| crystal | system | theory | remark | C_Q (e²qQ/h) of ¹⁷O [MHz] | quadrupolar asymmetry parameter η<sub>Q</sub> |
|---|---|---|---|---|---|
| InGaZnO<sub>4</sub> in a low-density amorphous state at 5.24 g/cm³ | O atom (bonded to 1 In, 1 Ga and 2 Zn; 3.50 Å from the defect) at interstitial H (charge -1; as H on metal; nearest metals In at 1.8 Å, In at 2.9 Å, Zn at 3.3 Å, In at 3.4 Å and Zn at 3.5 Å) | r2SCAN | such values missed their lab check; a learned potential made the glass; usually not the lowest form at this charge | 1.57 | 0.56 |